DFT results

With r2SCAN, we obtain for RuCo₆ (space group R3̄m) (remark: doubtful) a bulk elastic modulus of 215 GPa.

Calculations on In₄Ga₄Al₄P₁₁N (space group Fmm2) with PET-OMat-S (machine-learned potential) yield a bulk elastic modulus of 75 GPa.

With r2SCAN, we obtain for Rb₂TeCl₄I₂ (space group I4/m) a bulk elastic modulus of 10 GPa.

With PET-OMAD-S (machine-learned potential), we obtain for Zr₃Ta₃Si₂Ge (space group P6̄2m) a bulk elastic modulus of 158 GPa.

Calculations on BaZnInGa2 (space group Imm2) with PBEsol yield a bulk elastic modulus of 51 GPa.

Calculations on SrAg₂InGa (space group Imm2) with PBEsol yield a bulk elastic modulus of 59 GPa.

With PBEsol, we obtain for Ga₂Al₅N₇ (space group Imm2) a bulk elastic modulus of 197 GPa.

With PET-OMAD-S (machine-learned potential), we obtain for Ag₄Cl₂IBr (space group I4̄) a bulk elastic modulus of 36 GPa.

With PBEsol, we obtain for Ti₃TaNb₂GeSi₂ (space group Amm2) a bulk elastic modulus of 181 GPa.

Calculations on Pd4Bi4TeSe3 (space group R3) with PET-MAD-S 1.6 (machine-learned potential) yield a bulk elastic modulus of 77 GPa.

Calculations on BeMg₂TeSeS (space group Cm) with PET-OMAD-S (machine-learned potential) yield a bulk elastic modulus of 50 GPa.

With PET-MAD-S 1.6 (machine-learned potential), we obtain for AgHg₂InSe₃S (space group Cm) a bulk elastic modulus of 44 GPa.

With MACE-MPA-0 (machine-learned potential), we obtain for FePt₅Zn₄ (space group P4/mmm) a bulk elastic modulus of 182 GPa.

With MACE-MPA-0 (machine-learned potential), we obtain for CaH₂PbO₂Br₂ (space group Cm) a bulk elastic modulus of 26 GPa.

With EAM (force field), we obtain for CoCuAl₁₂ (space group Cmmm) a bulk elastic modulus of 83 GPa.

With PET-OMAD-S (machine-learned potential), we obtain for MoPd₈ (space group I4/mmm) a bulk elastic modulus of 207 GPa.

Calculations on Ga5AlN3As3 (space group P31m) with PBEsol yield a bulk elastic modulus of 98 GPa.

Calculations on MgTi₂Ir₂ (space group P4/mbm) with MACE-MPA-0 (machine-learned potential) yield a bulk elastic modulus of 142 GPa.

Calculations on La5AgPb3 (space group P63/mcm) with r2SCAN yield a bulk elastic modulus of 50 GPa.

Calculations on VMoSn₃Te₁₀ (space group Cm) with MACE-MPA-0 (machine-learned potential) yield a bulk elastic modulus of 31 GPa.

With PET-MAD-S 1.6+D3(BJ) (machine-learned potential), we obtain for AlGa3P4S12Se4 (space group P1) a bulk elastic modulus of 28 GPa.

With MACE-MPA-0 (machine-learned potential), we obtain for ZrFeP (space group Pnma) a bulk elastic modulus of 187 GPa.

Calculations on K₂CuSb (space group Cmcm) with r2SCAN yield a bulk elastic modulus of 20 GPa.

With PBEsol, we obtain for Zr2NiCu (space group P21/m) a bulk elastic modulus of 135 GPa.

Calculations on Sr₆ZrO₈ (space group Fm3̄m) with vdW-DF2 yield a bulk elastic modulus of 82 GPa.

Calculations on Cs₄Cu₂SbBi (space group Amm2) with MACE-MPA-0 (machine-learned potential) yield a bulk elastic modulus of 13 GPa.

Calculations on Sc2TiRu3Si3 (space group Amm2) with PBEsol yield a bulk elastic modulus of 184 GPa.

Calculations on Zn₃CdGe₂Pb₂As₈ (space group C2) with PET-MAD-S 1.6 (machine-learned potential) yield a bulk elastic modulus of 59 GPa.

With MACE-MPA-0 (machine-learned potential), we obtain for Cr₅Ge₃C (space group P6₃/mcm) a bulk elastic modulus of 150 GPa.

With PBEsol, we obtain for trigonal K₂SiH₆ a bulk elastic modulus of 21 GPa.

With PBEsol, we obtain for GaAl₅As₄Sb₂ (space group P2) a bulk elastic modulus of 64 GPa.

Calculations on Sc₄RuCu₂Ga (space group R3̄m) with PET-OMAD-S (machine-learned potential) yield a bulk elastic modulus of 99 GPa.